Simulation summary

crystal & space group & theory & result \\
\hline
TaMo2 & I4/mmm & r2SCAN & mean Bader charge (Ta) 0.58 e; mean Bader charge (Mo) -0.29 e \\
SrIn2P2 & P21/m & r2SCAN+rVV10 & electron effective mass 0.29 m_e \\
Eu3Ir2H12 & P-3m1, #164 & r2SCAN & mean Bader basin volume (Eu) 19.8 Å³; mean Bader basin volume (Ir) 19.3 Å³; mean Bader basin volume (H) 7.7 Å³ \\
Sc2CuZn5 & Cmcm, #63 & r2SCAN & interband ε2 (0.5 eV) 113; interband ε2 (0.75 eV) 77; interband ε2 (1 eV) 45; interband ε2 (1.25 eV) 29; interband ε2 (1.5 eV) 19; interband ε2 (2 eV) 11 \\